crystal & case & method & remark & a$_{iso}$(⁷³Ge) [MHz] & uniaxial part (A∥ − A$_{iso}$)/2 of the Ge-73 hyperfine tensor [MHz] \\
\hline
diamond-cubic Ge & magnesium on a lattice site (Mg$_\text{Ge}$), at the measured lattice, charge -1, spin 1/2, about Cs symmetry, nucleus: Ge with 4 Ge at 2.45 Å, 3.88 Å from the atom with the most spin, mean of 2 alike & DD-PBE0 on HSE06 geometries & not fully relaxed; probably depends on the cell's size; sensitive to the k-mesh; the isotropic part lacks core polarization & -1.92 & -1.87 \\